{"compound": "monolayer Al2SSe2 in the α-In2Se3 structure with atomic sequence Se–Al–S–Al–Se from bottom to top", "system": "uniform ferroelectric switching at fixed lattice constants, starting fourfold metal down, sixfold metal up, s = path length over every atom", "method": "r2SCAN+rVV10", "remark": "not checked against measurements", "height of the middle anion above the metals' mean at s = 1.99 Å [Å]": 0.00}